Relaxed structures from a DFT study of gaseous Hf(OMe)4(NMe3); name: tetramethoxo(trimethylamine)hafnium

They can include metastable forms and fragments. An ion may have rearranged or come apart. Learned potentials proposed many of the starting structures.

The neutral form of Hf(OMe)4(NMe3) (7 C, 21 H, 1 Hf, 1 N and 4 O atoms, singlet), relaxed in ωB97X-D3(BJ):
34
pbc="F F F"
Hf 0.316 0.154 -0.273
C 2.856 -0.27 1.581
O 1.497 -0.307 1.252
H 3.028 0.358 2.475
H 3.468 0.141 0.756
H 3.234 -1.285 1.809
C -0.125 -1.882 -2.666
O -0.359 -1.327 -1.405
H 0.686 -1.355 -3.204
H 0.163 -2.947 -2.581
H -1.034 -1.832 -3.294
C 2.639 1.313 -2.359
O 1.673 0.831 -1.482
H 2.64 0.738 -3.303
H 3.649 1.239 -1.917
H 2.455 2.374 -2.609
C -0.789 3.105 -0.641
O -0.782 1.8 -0.137
H 0.066 3.289 -1.318
H -1.718 3.303 -1.208
H -0.735 3.844 0.18
C -2.704 -0.594 0.582
N -1.392 -0.689 1.242
C -1.385 0.125 2.468
C -1.092 -2.092 1.568
H -3.505 -0.97 1.246
H -2.901 0.455 0.327
H -2.683 -1.189 -0.341
H -0.393 0.061 2.934
H -1.589 1.172 2.203
H -2.152 -0.232 3.18
H -0.101 -2.146 2.038
H -1.079 -2.679 0.64
H -1.851 -2.506 2.257

The cation of Hf(OMe)4(NMe3) (7 C, 21 H, 1 Hf, 1 N and 4 O atoms, charge +1, doublet), relaxed in ωB97X-D3(BJ):
34
pbc="F F F"
Hf 0.867 0.429 -0.777
C 2.587 -0.429 1.871
O 1.574 -0.261 0.907
H 2.48 0.314 2.68
H 3.587 -0.31 1.423
H 2.531 -1.438 2.315
C -0.457 -2.075 -2.417
O -0.194 -1.047 -1.492
H 0.007 -1.863 -3.394
H -0.062 -3.039 -2.05
H -1.545 -2.182 -2.574
C 3.182 1.58 -2.849
O 2.198 1.091 -1.97
H 4.175 1.201 -2.557
H 3.202 2.681 -2.822
H 2.967 1.255 -3.879
C -1.106 3.003 -0.354
O -0.46 1.757 -0.242
H -0.457 3.746 -0.847
H -2.033 2.908 -0.945
H -1.368 3.392 0.646
C -2.696 -0.514 0.525
N -1.697 -0.839 1.513
C -1.284 0.155 2.474
C -1.044 -2.125 1.481
H -3.496 -1.272 0.564
H -3.094 0.491 0.702
H -2.209 -0.566 -0.467
H -0.53 -0.26 3.151
H -0.865 1.008 1.907
H -2.17 0.503 3.03
H 0.029 -1.946 1.277
H -1.481 -2.755 0.7
H -1.139 -2.596 2.473

The neutral form of Hf(OMe)3(NMe3) (6 C, 18 H, 1 Hf, 1 N and 3 O atoms, doublet), relaxed in ωB97X-D3(BJ):
29
pbc="F F F"
Hf -0.3 -0.579 0.384
C 1.88 -2.404 -1.137
O 1.302 -1.284 -0.536
H 2.958 -2.463 -0.899
H 1.408 -3.343 -0.791
H 1.783 -2.363 -2.238
C -3.113 0.467 -0.821
O -1.81 0.482 -0.321
H -3.667 -0.432 -0.493
H -3.675 1.354 -0.472
H -3.118 0.483 -1.927
C -1.692 -3.188 1.886
O -1.118 -2.13 1.186
H -1.253 -4.153 1.571
H -2.781 -3.235 1.707
H -1.529 -3.078 2.973
C 2.251 1.444 0.615
N 0.883 1.54 0.083
C 0.925 1.784 -1.368
C 0.161 2.632 0.754
H 2.774 0.617 0.119
H 2.208 1.235 1.693
H 2.802 2.39 0.45
H 1.448 2.731 -1.595
H 1.451 0.952 -1.856
H -0.103 1.835 -1.753
H 0.111 2.425 1.833
H 0.675 3.598 0.593
H -0.862 2.683 0.36

The cation of Hf(OMe)3(NMe3) (6 C, 18 H, 1 Hf, 1 N and 3 O atoms, charge +1, singlet), relaxed in ωB97X-D3(BJ):
29
pbc="F F F"
Hf 0.33 0.513 0.477
C -2.147 2.274 1.775
O -1.174 1.459 1.154
H -1.99 3.329 1.5
H -2.085 2.173 2.869
H -3.153 1.967 1.446
C 1.953 -1.259 2.747
O 1.225 -0.611 1.725
H 1.909 -2.35 2.601
H 1.525 -1.014 3.732
H 3.007 -0.94 2.723
C 2.347 2.348 -1.392
O 1.458 1.498 -0.697
H 3.367 2.237 -0.994
H 2.03 3.397 -1.285
H 2.351 2.085 -2.462
C 0.447 -1.8 -1.523
N -0.626 -0.978 -0.91
C -1.372 -0.232 -1.953
C -1.547 -1.829 -0.117
H 1.006 -2.321 -0.733
H 1.133 -1.148 -2.083
H 0.013 -2.544 -2.21
H -2.144 0.389 -1.478
H -1.854 -0.934 -2.654
H -0.678 0.413 -2.51
H -0.979 -2.353 0.665
H -2.036 -2.572 -0.767
H -2.315 -1.199 0.352

The anion of Hf(OMe)3(NMe3) (6 C, 18 H, 1 Hf, 1 N and 3 O atoms, charge -1, singlet), relaxed in ωB97X-D3(BJ):
29
pbc="F F F"
Hf -0.453 -0.548 0.267
C 2.104 -2.399 0.605
O 1.447 -1.177 0.587
H 2.828 -2.453 1.446
H 1.407 -3.254 0.72
H 2.676 -2.571 -0.332
C -2.635 0.407 -1.826
O -1.577 0.617 -0.955
H -3.16 -0.552 -1.635
H -3.392 1.216 -1.742
H -2.297 0.384 -2.885
C -2.267 -3.317 0.498
O -1.475 -2.2 0.337
H -2.01 -3.868 1.425
H -2.15 -4.02 -0.353
H -3.341 -3.049 0.563
C 1.807 1.661 1.375
N 0.828 1.629 0.284
C 1.507 1.643 -1.014
C -0.075 2.779 0.401
H 2.469 0.79 1.289
H 1.273 1.587 2.333
H 2.395 2.603 1.344
H 2.116 2.563 -1.139
H 2.158 0.76 -1.087
H 0.754 1.591 -1.813
H -0.618 2.708 1.355
H 0.497 3.73 0.363
H -0.813 2.74 -0.41
